{"compound": "O2 on the hfac-covered Rh(211) surface (1.7 hfac nm⁻²)", "system": "1.78 nm² cell, hfac: hexafluoroacetylacetonate", "method": "optB88-vdW//rev-vdW-DF2", "remark": "the same calculation in rev-vdW-DF2 missed its lab check on clean surfaces; the layer has a lower arrangement that the search missed; the search may have missed a lower arrangement of the layer", "binding energy to the surface (negative if bound) [eV]": -2.06}
{"compound": "amorphous SrTiO3", "system": "reaction Sr-O + NH3 → Sr-NH2 + H-O of one molecule with one Sr-O bond, mean over 3 typical bonds", "method": "PBE0-D3(BJ) on r2SCAN+rVV10 geometries", "remark": "the same calculation in r2SCAN+rVV10 missed its lab check on reaction energies; a learned potential made the glass; the search is unsure in glasses with a metal; at some sites the attacked bond doesn't fully break", "ΔrE relative to the infinitely separated molecule and glass, negative if exoergic [eV]": 1.16}
{"compound": "gaseous AgO", "system": "name: silver monoxide", "method": "binary-encounter-Bethe (BEB) theory on G0W0 levels//ωB97X-D3(BJ)", "remark": "not checked against measurements", "maximum total electron ionization cross section σ_max [Å²]": 7.74, "electron energy E_max at peak ionization cross section [eV]": 88}
{"compound": "ordered Hf0.5Zr0.5O2", "space_group": "Pc", "system": "substitutional Al impurity at the Hf site neighboring a substitutional La impurity at the Hf site (Al_Hf–La_Hf), polar orthorhombic phase, Hf and Zr in alternate (001) planes, charge -1, spin 1/2, about C1 symmetry, nucleus: Al with 6 O at 1.88 to 2.02 Å, part of the defect, 1.88 Å from the atom with the most spin", "method": "hybrid DFT (HSE06)", "remark": "this charge is never the stable one", "quadrupole coupling constant CQ(²⁷Al) [MHz]": -5.31, "EFG asymmetry parameter η": 0.60, "∫(ρ↑ − ρ↓) dV over the atom's Voronoi cell [electrons]": -0.011, "s-orbital spin population in the atom's PAW sphere [electrons]": -0.003, "p contribution to the site's PAW-sphere spin magnetisation [electrons]": -0.005, "d-projected spin magnetization within the atom's PAW sphere [electrons]": -0.001}
{"compound": "ordered Mg0.25Zn0.75Se", "space_group": "P-43m", "system": "H in an interstitial position (H_i), ordered alloy, chemical potentials referenced to the elemental phases", "method": "rev-vdW-DF2 with HSE06 band edges", "remark": "a lower state may be missing; not checked against measurements", "defect formation energy at mid-gap [eV]": 1.18, "stable charge state q at midgap EF [e]": 1}
{"compound": "interfacial Ni in the Rh(111)/N-TaN(0001) coincidence interface (N-terminated TaN, WC structure type)", "system": "solute replacing the most compressed Rh atom, one per 1.00 nm², 16:13 surface-cell coincidence, 13.9° rotation, strain on TaN 1.5% and 1.5%", "method": "DFT (r2SCAN)", "remark": "not checked against measurements; an idealized interface, with no sites tried inside the TaN", "energy change on moving the solute from a substitutional site in bulk Rh to the segregation site [eV]": -0.30}
{"compound": "an extra Ti atom in amorphous HfAl2O5", "system": "charge +4, Fermi level at mid-gap, mean over cells' lowest sites", "method": "HSE06 on r2SCAN geometries", "remark": "not checked against measurements; a learned potential made the glass; the glass settled further in some cells", "solution energy referenced to the isolated Ti atom [eV]": -8.12}
{"compound": "SiFI2* → SiI2* + F* on the Si-terminated Mo5Si3(110) surface", "method": "rev-vdW-DF2", "remark": "not checked against measurements", "reaction energy for separately adsorbed reactants and products [eV]": 0.03}
{"compound": "gaseous InMe2(NSi2H6)", "system": "name: (disilylamido)dimethylindium", "method": "binary-encounter-Bethe (BEB) theory on G0W0 levels//ωB97X-D3(BJ)", "remark": "this method missed its lab check", "maximum total electron ionization cross section σ_max [Å²]": 22.0}
{"compound": "pristine AlN(10-10)", "system": "ordered monolayer of the amine C8H19N (R-NH2 → RNH2*, R = octyl), 3.24 molecules/nm², 1 per cell", "method": "optB88-vdW on rev-vdW-DF2 geometries", "remark": "this kind of calculation missed its lab check; such changes were mostly too negative; protons moved, so the layer isn't quite the equation's product", "ΔΦ (vacuum level shift, no band bending) [eV]": -0.34}
{"compound": "(2×2)-O/Ru(0001), 0.25 ML in hcp hollow sites", "system": "band of the Hf-Cl stretch of Cl bonded to Hf (one mode per cell) at the reacting site after the step HfCl4 → HfCl3* + Cl*, lateral cell size 1.0 nm²", "method": "DFT (PBEsol)", "remark": "not checked against measurements; the product may have lower forms", "out-of-plane IR intensity per cell [km/mol]": 40}
{"compound": "monoclinic HfO2", "space_group": "P21/c", "system": "La on Hf's site next to Sc on Hf's site, charge -1, spin 1/2, about C1 symmetry, nucleus: Hf with 7 O at 2.05 to 2.22 Å, 3.05 Å from the atom with the most spin", "method": "hybrid DFT (HSE06)", "remark": "this charge is never the stable one; the isotropic part lacks core polarization", "smallest-magnitude principal value of the ¹⁷⁷Hf hyperfine tensor [MHz]": -7.76, "principal component of A(¹⁷⁷Hf) with the second-largest magnitude [MHz]": -7.99, "¹⁷⁷Hf A-tensor eigenvalue of largest magnitude [MHz]": -9.06}
{"compound": "ZrSiO4", "space_group": "I4_1/amd", "system": "substitutional F impurity at the O site neighboring H in an interstitial position (F_O–H_i), charge -1, spin 1/2, about C1 symmetry, nucleus: F with 1 Si at 1.96 Å, 1 H at 2.03 Å and 2 Zr at 2.25 to 2.30 Å, part of the defect, 2.3 Å from the atom with the most spin", "method": "r2SCAN on HSE06 geometries", "remark": "in a test radical the isotropic part was over 25% off the all-electron value", "isotropic ¹⁹F hyperfine coupling constant [MHz]": 18.4, "anisotropic ¹⁹F hyperfine constant b (A∥ = a + 2b) [MHz]": 15.1}
{"compound": "pristine Co(0001)", "system": "S atom (bonded to 2 H, and to 2 Co of the surface) of intact adsorbed H2S, adsorption density 1.19 nm⁻²", "method": "r2SCAN+rVV10", "remark": "at best metastable, as a reacted form is lower", "S–H bond length [Å]": 1.36, "S(adsorbate)-Co(surface) bond distance [Å]": 2.21, "vertical position with respect to the top non-H surface atom prior to adsorption [Å]": 1.9}
{"compound": "amorphous In-Ga-Zn-O (In:Ga:Zn = 2:1:3)", "system": "O atom (bonded to 1 In, 2 Ga and 1 Zn; 2.94 Å from the defect) at interstitial H (charge +1; as a hydroxyl; nearest metals Zn at 2.4 Å, Zn at 2.5 Å, In at 2.5 Å, Ga at 2.7 Å and In at 2.7 Å)", "method": "LAK on r2SCAN geometries", "remark": "such values missed their lab check; a learned potential made the glass; includes a lasting rearrangement of the glass", "¹⁷O quadrupolar coupling constant C_Q [MHz]": 2.17}
{"compound": "rhombohedral AlLaO3", "space_group": "R-3c", "system": "La vacancy (V_La), overall spin moment 5 μB when the defect charge is +2, 4 μB when it is +1", "method": "HSE06 + one-dimensional multiphonon theory", "remark": "a real capture probably passes through an excited state; from an extrapolated curve; such values missed their lab check badly, and real capture can be far faster", "σp (direct multiphonon, 300 K, q = +1) [cm²]": 3.8e-19, "σp (direct multiphonon, 150 K, q = +1) [cm²]": 6.7e-21, "σp (direct multiphonon, 450 K, q = +1) [cm²]": 2.3e-18, "hole capture coefficient Cp at 300 K by direct multiphonon capture, initial charge state +1 [cm³/s]": 2.7e-12, "Ea(σp) near 300 K, q = +1 before capture [eV]": 0.13}